Computed values

We ran hybrid DFT (HSE06) on Rh on Zr's site in HfZrO4 (space group P-1) (an ordered alloy) and found that its luminescence band width at 300 K for capture of an electron by the defect with charge 0 is 0.62 eV.

We ran DD-RSH-CAM on a nitrogen interstitial defect (N_{i}) in HfSiO4 (space group I41/amd, #141) (remark: a lower state may be missing; this method missed its lab check on levels) and found that its luminescence band width at 300 K for capture of an electron by the defect with charge 0 is 0.96 eV.

We ran hybrid DFT (HSE06) on a potassium dopant on an yttrium site (K_{Y}) in YAG (Y3Al5O12) and found that its luminescence band width at 300 K for capture of an electron by the defect with charge -1 is 0.74 eV.